Crystal	Space group	System	Functional	Remark	Result
CrIr5	-	(10-10) film, about 12 Å thick ({11-20} on the underlying hexagonal axes), with Rh for the outermost Ir	HSE06	-	density of states within about 0.2 eV of the Fermi level 0.662 states/eV per atom
NaCl-type SnAs	-	(110) surface, 8.1 Å film	r²SCAN	doubtful	density of states within about 0.2 eV of the Fermi level 0.491 states/eV per atom
Hf4ZrSTe9	Cm	sheet, 1 layer	r2SCAN+D3(BJ)	-	density of states within about 0.2 eV of the Fermi level 0.165 states/eV per atom
CaZnGe	P-6m2	-	vdW-DF3-opt2	-	density of states within about 0.2 eV of the Fermi level 0.268 states/eV per atom
Ir2RhTe6	C2/m, No. 12	(100) surface, 10.0 Å film	PBEsol	-	density of states within about 0.2 eV of the Fermi level 0.482 states/eV per atom
InCu	I4/m, No. 87	-	r²SCAN	-	density of states within about 0.2 eV of the Fermi level 0.334 states/eV per atom
Ti2IrSi2	P4/mbm	-	PBEsol	-	density of states within about 0.2 eV of the Fermi level 0.522 states/eV per atom; shear modulus (Hill average) 124.6 GPa; Young's modulus (Hill average) 308.2 GPa; elastic constant C11 392.9 GPa; elastic constant C12 152.7 GPa; elastic constant C13 109.0 GPa
VCoAs	-	(110) film, about 8 Å thick (on the ordered crystal's own axes), with Ru for the outermost Co	r²SCAN	-	density of states within about 0.2 eV of the Fermi level 0.171 states/eV per atom; spin polarisation near the Fermi level 1.66 %; largest spin moment on one atom 0.731 μB
Cr8Ru5	R-3m	(10-11) surface, 11.8 Å film	HSE06	-	density of states within about 0.2 eV of the Fermi level 0.684 states/eV per atom
MgY3N	R-3c	-	r2SCAN+D3(BJ)	-	density of states within about 0.2 eV of the Fermi level 0.718 states/eV per atom
Ga4IrCa	Pmma, No. 51	(001) surface, 13.8 Å film	r²SCAN	-	density of states within about 0.2 eV of the Fermi level 0.388 states/eV per atom
Pt2AuGa2	P4/mbm	(100) surface, 7.4 Å film	r²SCAN	-	density of states within about 0.2 eV of the Fermi level 0.323 states/eV per atom